First-principles data

## Ba2SrMg2In2 (R-3m)
r2SCAN meta-GGA results
bandwidth of hyperbolic dispersion: 0.00 eV
average interband contribution to Im(ε) in the 800–2500 nm range: 32

## La2Cu3Ga4Sn (P-4m2, #115)
r2SCAN meta-GGA results
Ga 4s electron count per atom (filled states): 1.2
barycentre of the filled part of the Ga 4s band referenced to the Fermi energy: -6.40 eV
Ga 4p electron count per atom (filled states): 2.3
barycentre of the filled part of the Ga 4p band referenced to the Fermi energy: -2.74 eV
Sn 5s electron count per atom (filled states): 1.2
barycentre of the filled part of the Sn 5s band referenced to the Fermi energy: -8.18 eV

## Ca3Co(SeO3)4 (I41/a, #88)
HSE06 hybrid DFT results
maximum absolute site-projected moment within Co spheres: 2.52 μ_B

## Cs2Rb3PuO6 (C2/m)
r2SCAN meta-GGA results
electron effective mass: 22.00 m0

## SrMgFe(PO4)2 (P-1)
r²SCAN+U shifted to the HSE06 gap results
direct optical absorption onset E_onset at 1 μm⁻¹: 4.07 eV
calculated blueshift of the absorption onset from the bandgap: 0.05 eV
direct optical absorption onset E_onset at 10 μm⁻¹: 7.17 eV
direct contribution to the absorption coefficient at 589 nm: 0.00 per μm
ideal PCE at 0.5 μm absorber thickness (direct transitions only): 0.0 %

## Sr5IrAg (C2/c, #15)
r2SCAN meta-GGA results
ρλ figure of merit along the worst transport axis: 66.1 ×10⁻¹⁶ Ω m²

## Ag5Al4 (P-1)
r2SCAN meta-GGA results
ε_2 at 0.5 eV excluding the intraband (Drude) term: 52
ε_2 at 0.75 eV excluding the intraband (Drude) term: 35
ε_2 at 1 eV excluding the intraband (Drude) term: 33
ε_2 at 1.25 eV excluding the intraband (Drude) term: 40
ε_2 at 1.5 eV excluding the intraband (Drude) term: 46
ε_2 at 2 eV excluding the intraband (Drude) term: 29

## Ca2Ru2C3 (P21/c)
r2SCAN meta-GGA results
absorption cross section per unit volume of a small sphere in water from 400 to 700 nm: 15 μm²/μm³
absorption cross section per unit volume of a small sphere in water from 700 to 1350 nm: 5.9 μm²/μm³

## NiPdZnGa (F-43m, #216)
r2SCAN meta-GGA results
average Bader volume of Ni: 12.5 Å3
average Bader volume of Pd: 16.5 Å3
average Bader volume of Zn: 11.1 Å3
average Bader volume of Ga: 12.1 Å3

## In2HfI2Cl4 (C2/m)
r²SCAN+rVV10 results
V/N: 32.9 Å³ per atom

## C7H18N2 (Cmc21, #36)
r²SCAN+rVV10 results
distance to the convex hull: 59 meV atom⁻¹
E_coh: 4.10 eV/atom
density: 1.12 g/cm^3

## La2MnPt4Ge3 (P-4m2, #115)
r2SCAN meta-GGA results
ρλ figure of merit along the worst transport axis: 58.8 ×10⁻¹⁶ Ω m²

## Sc3AuAl3Sn2 (P-62m), 119Sn Mössbauer spectrum
r2SCAN meta-GGA results
Sn Mössbauer isomer shift with respect to CaSnO3 or SnO2: 1.71 mm/s
Sn Mössbauer ΔE_Q: 0.92 mm/s
V_zz at the Sn nucleus: -11.1 ×10²¹ V/m²
Sn quadrupolar asymmetry parameter η_Q: 0.00

## La5Zn4Sn (P4/mmm, #123)
r2SCAN meta-GGA results
La 5d electron count per atom (filled states): 2.6
barycentre of the filled part of the La 5d band referenced to the Fermi energy: -1.58 eV
La 4f electron count per atom (filled states): 0.2
barycentre of the filled part of the La 4f band referenced to the Fermi energy: -0.99 eV
Zn 3d electron count per atom (filled states): 9.9
barycentre of the filled part of the Zn 3d band referenced to the Fermi energy: -7.15 eV

## C13H12AgN3O3 (P-1)
r²SCAN+rVV10 results
energy offset between the first and second valence bands: 0.08 eV

## La3Rh2Cu2Si4 (Immm, #71)
r2SCAN meta-GGA results
ρλ figure of merit along the worst transport axis: 22.5 ×10⁻¹⁶ Ω m²